A Ga atom (bonded to 4 O; to 5 O without the defect; 3.74 Å from the defect) at an O vacancy holding one H (charge +1; as H on metal; the missing O was bonded to 2 Ga and 2 Zn; nearest metals Zn at 1.6 Å, Zn at 2.2 Å, Ga at 2.3 Å, Ga at 2.6 Å and Ga at 3.5 Å) in amorphous InGaZnO₄ generated with a cooling rate of 3 K/ps was studied in LAK on r²SCAN geometries (remark: such values missed their lab check; a learned potential made the glass; the sign means little, as η is near 1), where its quadrupole coupling C_Q of ⁷¹Ga equals -16.7 MHz.

Within transition-state theory on optB88-vdW//r²SCAN+rVV10, the reaction O-H* + Ru(PhEt)(Et-chd) → O-Ru(PhEt)(Et-chd·H)* (Ru(PhEt)(Et-chd) = (1-ethyl-1,4-cyclohexadiene)(ethylbenzene)ruthenium) at a full inhibitor layer of acetic acid (bound by AcOH + OH* → C2H3O2* + H2O; 3.4 per nm²) on amorphous SiO2 with 4.1 OH per nm² (1.45 nm² cell, gas at 10 Pa) (remark: not checked against measurements; a spectator ligand has slipped on or left its metal; an unconfirmed saddle; one patch of a glass that a learned potential made; the product can fall back, so it assumes a further step that takes 1 s; the slab has a lower form; with estimated vibrations) is found to have a log10 of the net rate per site in s⁻¹, ignoring competing reactions (150 °C) of -27.8, a log10 of the net rate per site in s⁻¹, ignoring competing reactions (250 °C) of -25.7 and a log10 of the net rate per site in s⁻¹, ignoring competing reactions (350 °C) of -24.2.

Within r²SCAN with HSE06 band edges, the point defect Si_Hf in ferroelectric orthorhombic HfO₂ is found to have a zero phonon line (hole capture at charge -1) of 4.76 eV, a relaxation energy (hole capture at charge -1) of 2.06 eV, a mean phonon energy (hole capture at charge -1) of 49 meV, a lower bound on the Huang Rhys factor (hole capture at charge -1) of 41.9, a classical barrier to nonradiative capture (hole capture at charge -1) of 0.89 eV and an emission width at 300 K (hole capture at charge -1) of 0.87 eV.

The reaction RuCp2 → C10H9Ru* + H* (dissociative adsorption) on (2×2)-O/Ru(0001) with 1/4 ML of O at hcp sites (1.01 nm² cell) was studied in r²SCAN+rVV10, where its zero-point correction to the activation barrier (from the adsorbed state) equals -0.16 eV, its zero-point correction to the transition-state energy (relative to the separated reactants) equals -0.21 eV, its zero-point correction to the adsorption energy before reaction equals -0.05 eV and its zero-point correction to the reaction energy (from the separated reactants to the product) equals -0.16 eV.

Within rev-vdW-DF2//r²SCAN+rVV10, the reaction PH2C(CH3)3(g) → PHC(CH3)3* + H* (dissociative adsorption) at the two atoms of one dimer (bare Si and bare Si) on otherwise hydrogen-terminated Si(001) 2x1 surface (2.36 nm² cell) (remark: not checked against measurements) is found to have an adsorption energy before reaction (negative if bound) of -1.48 eV and a reaction energy (from the separated reactants to the product) of -2.41 eV.

Within ωB97M-V/SMD//B3LYP-D4 with no outer waters and a literature proton hydration energy, the aqueous half-reaction [Ir(OH)2(H2O)4]²⁺ + e⁻ ⇌ [Ir(OH)2(H2O)4]⁺ (remark: this method missed its lab check; the method's mean absolute error on like measurements is 0.49 V) is found to have a standard reduction potential vs SHE of 1.32 V.

Within r²SCAN+rVV10 on rev-vdW-DF2 geometries, an ordered monolayer of the carboxylic acid C12H24O2 (R-COOH → RCOO* + ½ H2, R = undecyl) on Mo(110) (clean surface) (4.77 molecules per nm², 1 per cell) (remark: this kind of calculation missed its lab check; such changes were mostly too negative; a carboxylate has bent over, and binds through its carbon too) is found to have a change in work function on coating of -0.85 eV.